Formula  Space group  Case  Functional  Remark  Result
RbLiCdO2  C2/m  -  DFT (r2SCAN)  -  mean distance from the Rb site to its 8 nearest neighbours 3.024 Å
Fe6ZnGe  P4/mmm, tetragonal  -1.6% (001) biaxial strain  SevenNet-0 (machine-learned potential)  without LO-TO splitting  top optical phonon 226 cm-1
Cs2PtCl6  Fm-3m, cubic  -  DFT-PBEsol  -  shear modulus (Hill average) 6.74 GPa; Young's modulus (Hill average) 16.96 GPa; elastic constant C11 18.93 GPa; elastic constant C12 8.04 GPa; elastic constant C44 7.78 GPa
HfZrRu2Sb2  P-4m2  -  r2SCAN+SOC  -  density of states within about 0.4 eV of the Fermi level 1.031 states/eV per atom; energy of mixing from HfRuSb and ZrRuSb in the F-43m structure -0.361 meV/atom
La4Pt2Cu3Ag3  Fmm2, orthorhombic  -  PET-OMat-S (machine-learned potential)  -  volume 23 Å³/atom
CaPb2Te3  Immm, orthorhombic  -  DFT (r2SCAN)  -  volume 34 Å³/atom
Rb2GeF4Br2  I4/mmm  -  DFT-PBEsol  -  lowest optical phonon at the zone centre (negative if imaginary) 29.26 cm⁻¹; mean electronic relative permittivity 2.374; long-wavelength refractive index (mean over directions) 1.541; birefringence (extraordinary less ordinary index) 0.106
PdNiAgIn2  P3m1  at 12 GPa  DFT (r2SCAN)  -  volume 17 Å³/atom
CdHg2ZnTe4  P-4m2, tetragonal  +1% (110) biaxial strain  hybrid DFT (HSE06)  -  strain normal to the (110) plane -1.250 %
VGa  Cmcm, orthorhombic  +1.5% (001) biaxial strain  hybrid DFT (HSE06)  -  density of states within about 0.2 eV of the Fermi level 0.246 states/eV per atom; mean Fermi velocity 4.752 10⁵ m/s
KAgF6  R-3m, rhombohedral  at 1.5 GPa  DFT-PBEsol  -  mean electronic relative permittivity 3.071; long-wavelength refractive index (mean over directions) 1.753
Al3BN4  P-43m  -  DFT (r2SCAN)  without LO-TO splitting  top optical phonon 786 cm-1